Ce2ZrO6 (space group P-3m1), (10-10) surface, 13.2 Å film; DFT (PBE); specific surface energy 1.13 J/m²
LaIrGe3 (space group I4mm); DFT (PBEsol); DOS within ~0.2 eV of EF 0.312 states/eV per atom
InGaAlSb3 (space group Imm2), (010) surface, 8.9 Å film; DFT (PBEsol); IP 4.64 eV
SrCeO3 (strontium cerium oxide) (space group P3m1), (11-20)-oriented surface, 3.8 Å thick layer; hybrid DFT (HSE06); calculated band gap Eg 3.82 eV
Nb3Au2, (001) film, about 8 Å thick, with Cd for the outermost Au; DFT (PBE); DOS within ~0.2 eV of EF 0.917 states/eV per atom
HfSSe (space group Cm), ultrathin sheet, 2-layer stack; HSE06@PBE; calculated min. direct gap 1.595 eV
WGeSi (space group I4mm), (100) surface, 9.8 Å film; PET-OMAD-S (machine-learned potential); specific surface energy 2.44 J/m²
orthorhombic NiGe (space group Pnma), (001) surface, 11.5 Å film; DFT (r2SCAN); specific surface energy 1.59 J/m²
LuFeGaO4 (space group R3m); DFT (PBE); largest on-site spin moment 3.567 μ_B
Pb4S3Se (space group R-3m), (10-10)-oriented surface, 3.7 Å thick layer; DFT (PBE); IP 4.57 eV
rock-salt indium mononitride, (001)-oriented surface, 9.3 Å thick layer; revPBE+D3(BJ) (remark: doubtful); DOS within ~0.2 eV of EF 0.062 states/eV per atom
GaAl2B2As5 (space group Imm2), neutral arsenic monovacancy (next to 2 B and 2 Ga), supercell of 50 atoms; DFT (PBEsol) (remark: doubtful: the moment doesn't fit the electron count, so bands are partly filled on this k-mesh); net spin magnetisation per cell 0.853 μ_B; largest on-site spin moment 0.127 μ_B